Cu3 Dy1 S3 in #148
functional: r2SCAN
modulus of rigidity (G): 39 GPa
Young's modulus: 101 GPa

Bi2 S2 Se1 in #166
functional: AMSET without the carriers' screening of phonons (r²SCAN's bands fitted to HSE06's, with spin-orbit coupling)
relative contribution of polar optical phonons to electron scattering in the pure crystal at 600 K: 96 %
AMSET peak σS² along the most favourable axis divided by σS² along the least favourable axis at equal n-type doping and 600 K: 72.9
peak n-type thermoelectric power factor S²σ at 600 K along the most favorable axis, from AMSET: 6.8 μW/(cm K²)
electrical conductivity at an electron concentration of 10¹⁹ cm⁻³ and 600 K (AMSET): 75 S/cm
μn from AMSET at 600 K and 10¹⁹ electrons/cm³: 47 cm²/(V s)

PbInIO6 in P312
functional: MPB, on r²SCAN with the gap of HSE06
minimum waveguide pitch (two guides, λ = 450 nm): 716 nm

Ge1 O3 Sr1 in #2
functional: r2SCAN
magnetic moment: 0.00 μB/atom

Ge1 Pt1 Y2 in #38
functional: r2SCAN
modulus of rigidity (G): 45 GPa
Young's modulus: 116 GPa

Bi1 O6 Sr2 V1 in #36
functional: r²SCAN+U, of the electrons alone, at long wavelengths
optical birefringence: 0.159
refr. index: 1.907

Ge2 Zr3 in #127
functional: r2SCAN
modulus of rigidity (G): 85 GPa
Young's modulus: 210 GPa

Bi2 Se3 in #62
functional: AMSET without the carriers' screening of phonons (r²SCAN's bands fitted to HSE06's, with spin-orbit coupling)
polar optical phonon (POP) fraction of intrinsic hole scattering at 600 K: 91 %
p-type power factor anisotropy at 600 K (AMSET, best-axis peak over worst-axis value at the same doping): 3.4
maximum p-type power factor along the best axis at 600 K from AMSET: 12.6 μW/(cm K²)
AMSET electrical conductivity at 600 K for a hole concentration of 10¹⁹ cm⁻³: 6 S/cm
hole mobility at p = 10¹⁹ cm⁻³ and 600 K (AMSET): 3 cm²/(V s)

Ni2GeO4 in Fd-3m, temperature: 300, grain: 1
functional: r²SCAN+U
four-phonon contribution to the total scattering rate of heat-carrying phonons at 300 K (BTE, r2SCAN+U): 3.2 %
phonon mean free path at 50% cumulative lattice thermal conductivity at 300 K (BTE, r2SCAN+U): 182.5 nm

B2 Co5 Hf2 Mn1 in #127
functional: r2SCAN
remark: the magnetic order is undecided
magnetic moment: 0.55 μB/atom

chalcopyrite AgAlSe2
functional: r²SCANh, of the electrons alone, at long wavelengths
optical birefringence: 0.062
refr. index: 2.399
lab value: refractive index = 2.47 (chalcopyrite)

(3 3 1) half-Heusler NiZnSb surface, spin-restricted
functional: PBEsol
surface energy: 1.10 J/m2